| compound | symmetry | case | functional | result |
|---|---|---|---|---|
| NiCu6Zn | P4/mmm | Li substituting for Cu (site 1 of 2), 1 in 24 | r2SCAN | unit-cell edge length a 5.082 Å; c 3.567 Å; ⟨d⟩ from the doped site to its 12 NNs 2.544 Å; lattice volume change on a per-atom basis 0.104 % |
| Cs2YbCl4 | I4/mmm | - | HSE06 | unit-cell edge length a 5.463 Å; c 17.42 Å; ρ_calc 3.708 g/cm3; average nearest-neighbour interatomic distance 2.945 Å; shortest nearest-neighbor distance 2.732 Å |
| CsAlC2O6 | R-3 | - | HSE06 | unit-cell edge length a 4.731 Å; c 20.45 Å |
| ZrAuGe2 | C2/m | point defect Hg(Au), 1 in 8 | r2SCAN | unit-cell edge length a 5.525 Å; lattice constant b 5.526 Å; c 9.952 Å; ⟨d⟩ from the doped site to its 8 NNs 2.813 Å; lattice volume change on a per-atom basis 0.714 % |